Formula & Space group & Case & Functional & Remark & Result \\
\hline
CoH(PF3)4 adsorbed on Al/Co-terminated CoAl(110) precovered with 1.9 PF3 per nm² & - & 1.6 nm² cell & RPBE//rev-vdW-DF2 & the same calculation in rev-vdW-DF2 missed its lab check on clean surfaces & chemisorption or physisorption energy (negative if bound) 0.32 eV; change in adsorption energy relative to the clean surface (positive = weaker binding) 0.06 eV \\
gaseous CoCl3 & - & name: cobalt trichloride & ωB97M-V//ωB97X-D3(BJ) & not checked against measurements; not a one-electron transition, so may not be a spectrum's first strong band & anion vertical electron detachment energy (VEDE) 5.04 eV \\
gas-phase reaction AlH2(iBu) → AlH2 + iBu & - & - & a collision-limit estimate on ωB97M-V//PBE0-D3(BJ) & not checked against measurements & log10 of an upper bound on the high-pressure rate constant in s⁻¹ at 200 °C -17.9; log10 of an upper bound on the high-pressure rate constant in s⁻¹ at 300 °C -11.5; log10 of an upper bound on the high-pressure rate constant in s⁻¹ at 400 °C -7.0 \\
monoclinic HfO$_{2}$ & P2$_{1}$/c & Zr at the Hf position paired with an O vacancy defect, O site, CN = 3 (Hf), d$_{avg}$ = 2.08 Å, M = 0 μB (q = +2), 1 μB (q = +1) & HISS + one-dimensional multiphonon theory with HSE06 coupling & from an extrapolated curve; other routes probably dominate; such values missed their lab check badly, and real capture can be far faster & direct multiphonon electron capture cross-section at 300 K, charge state +2 6.4e-18 cm² \\
reduced-density amorphous InGaZnO$_{4}$ (ρ = 4.75 g cm⁻³) & - & O atom (bonded to 1 In, 1 Ga and 1 Zn; 3.17 Å from the defect) at an O vacancy holding two H (charge +2; as one H on metal and a hydroxyl; the missing O was bonded to 2 In and 1 Ga; nearest metals Ga at 1.7 Å, In at 2.0 Å, In at 2.4 Å, Ga at 3.3 Å and Zn at 3.8 Å) & HSE06 on r²SCAN geometries & such values missed their lab check; a learned potential made the glass & ¹⁷O quadrupole coupling C_Q (eQV_zz/h) 5.17 MHz \\
non-polar orthorhombic Hf$_{0.5}$Zr$_{0.5}$O$_{2}$ (space group Pbcn) co-doped with 12.5 cat.% Al and 12.5 cat.% Nb & - & fully relaxed Hf$_{12}$Zr$_{12}$Al$_{4}$Nb$_{4}$O$_{64}$ supercell, one special quasi-random structure & HSE06 on r²SCAN+rVV10 geometries & not checked against measurements & E$_{HOMO}$ − E$_{HOMO}$(polar Pca2_1 phase), anion-aligned -0.22 eV; CBM position referenced to the CBM of the polar Pca21 phase, using anion alignment 0.01 eV \\
amorphous phase of In-Ga-Zn-O with 1:3:2 cation stoichiometry & - & Zn atom (bonded to 5 O and 1 H; to 5 O without the defect; 1.98 Å from the defect) at interstitial H (charge -1; as H on metal; nearest metals In at 1.8 Å, Zn at 2.0 Å, In at 2.8 Å, Ga at 2.9 Å and Zn at 3.2 Å) & HSE06 on r²SCAN geometries & such values missed their lab check; a learned potential made the glass; usually not the lowest form at this charge & ⁶⁷Zn quadrupolar coupling constant C_Q -15.4 MHz \\
MoOCl$_{4}$(ads) → MoCl$_{4}$(ads) + O(ads) on tetragonal MoSi$_{2}$(112) (Si termination, O precoverage 12.1 nm⁻²) & - & periodic surface cell of 1.24 square nanometres & harmonic transition-state theory on rev-vdW-DF2 & this method missed its lab check on clean surfaces' barriers; the surface itself rearranges; an adsorbed state may be short-lived; it may split as it lands; the layer has a lower arrangement that the search missed; the barrier may be too high, as the path starts above the reactants' lowest state; may include a further rebuilding of the surface; may be too fast, as any rise to the separated fragments isn't counted & log10 k$_{fwd}$ (s⁻¹) at 200 °C -13.2; log10 k$_{fwd}$ (s⁻¹) at 300 °C -8.5; log10 k$_{fwd}$ (s⁻¹) at 400 °C -5.1 \\
a free-standing (110) film of 8 cation layers cut from polar orthorhombic (Pca21) Hf0.5Zr0.5O2 & - & polar axis c, Hf and Zr in alternate planes, with 2 H2O taken up on each face per 37 Å² cell & PBEsol on r²SCAN+rVV10 geometries & not checked against measurements; sensitive to the arrangement of H & absolute electrostatic potential energy difference between the vacuum regions on either side of the slab 0.12 eV \\
a single Ru adatom on Mo(110) with Co in a quarter of its top layer & - & - & transition-state theory on RPBE with PBEsol's prefactor & not checked against measurements; the added element's arrangement is assumed; the prefactor is assumed, and may be tenfold off & surface exchange rate per path for the adatom at 25 °C 1.8e-06 s⁻¹; surface exchange rate per path for the adatom at 100 °C 0.0080 s⁻¹; surface exchange rate per path for the adatom at 250 °C 110 s⁻¹; surface exchange rate per path for the adatom at 400 °C 22000 s⁻¹ \\
polar orthorhombic (Pca21) HfO2 with Eu on 12.5% of the cation sites and compensating vacancies on 3.12% of the O sites & - & stress-free, one quasi-random Hf28Eu4O62 cell & DFT (PBEsol) & not checked against measurements & mean electronic dielectric constant 5.01 \\
amorphous phase of In-Ga-Zn-O with 5:1:6 cation stoichiometry & - & O atom (of a hydroxyl; neighbours Zn at 2.01 Å (which has 4 O), In at 2.17 Å (5 O), Zn at 2.32 Å (5 O); H at 0.990 Å; 0.99 Å from the defect) at interstitial H (charge +1; as a hydroxyl; nearest metals Zn at 2.4 Å, Zn at 2.4 Å, In at 2.5 Å, Zn at 2.8 Å and In at 2.9 Å), spectrum broadened by 1 eV, photon energies calibrated using the experimental ZnO peak & LAK with a full core hole on r²SCAN geometries & such values missed their lab check; a learned potential made the glass & O K-edge absorption onset at a cross section of 0.25 Mb 533.20 eV; centre of gravity of the oxygen K-edge X-ray absorption spectrum over 528–548 eV 539.40 eV; E$_{peak}$ (O K-edge XAS, peak 1 of 3) 537.4 eV; energy of the 2nd of 3 peaks in the O K-edge XANES 539.6 eV; E$_{peak}$ (O K-edge absorption, peak 3 of 3) 545.2 eV \\
alpha-quartz SiO$_{2}$ & P3$_{2}$21 & F at the O position paired with an O vacancy defect, defect charge of +1 & DFT (r2SCAN) & such values missed their lab check & O 1s initial-state CLS (binding-energy scale, perfect-crystal reference) of one atom at a distance of 2.0 Å from the defect centre 1.40 eV; O 1s initial-state CLS (binding-energy scale, perfect-crystal reference) of one atom at a distance of 2.2 Å from the defect centre 1.49 eV; O 1s initial-state CLS (binding-energy scale, perfect-crystal reference) of one atom at a distance of 2.6 Å from the defect centre 1.00 eV; O 1s initial-state CLS (binding-energy scale, perfect-crystal reference) of one atom at a distance of 2.9 Å from the defect centre 0.95 eV; O 1s initial-state CLS (binding-energy scale, perfect-crystal reference) of one atom at a distance of 3.1 Å from the defect centre 0.66 eV; O 1s initial-state CLS (binding-energy scale, perfect-crystal reference) of one atom at a distance of 3.2 Å from the defect centre 1.40 eV \\
pristine (10$\bar{1}$0) facet of β-phase Si$_{3}$N$_{4}$ & - & etch step PF3(g) → F (on 1 Si) + PF2 (on 1 N), with the surface's N-Si and N-Si parted (PF3 breaking its P-F bond), lateral cell size: 1.32 nm² & r²SCAN+rVV10 & not checked against measurements; no saddle was found; the barrier from the intact adsorbed state is unknown & kinetic barrier from the starting point of the reaction pathway 0.00 eV \\
TaRhTe$_{4}$ & Pmn2$_{1}$ & r2SCAN-relaxed structure, a < b < c & DFT (PBEsol) & without dispersion, so weakly bound layers or chains may lie too far apart & Fermi velocity averaged over the Fermi surface 2.67 ×10⁵ m/s \\
Br adlayer on the mixed Al/Sc-terminated Al$_{3}$Sc(111) surface & - & periodic surface cell of 1.16 square nanometres & RPBE//rev-vdW-DF2 & not checked against measurements & adlayer formation energy per adsorbate at 0.9/nm², with gas-phase Br$_{2}$ as the reference state -1.91 eV; adlayer formation energy per adsorbate at 1.7/nm², with gas-phase Br$_{2}$ as the reference state -1.92 eV; adlayer formation energy per adsorbate at 3.4/nm², with gas-phase Br$_{2}$ as the reference state -1.87 eV; adlayer formation energy per adsorbate at 4.3/nm², with gas-phase Br$_{2}$ as the reference state -1.81 eV; adlayer formation energy per adsorbate at 5.2/nm², with gas-phase Br$_{2}$ as the reference state -1.78 eV; adlayer formation energy per adsorbate at 6.0/nm², with gas-phase Br$_{2}$ as the reference state -1.71 eV \\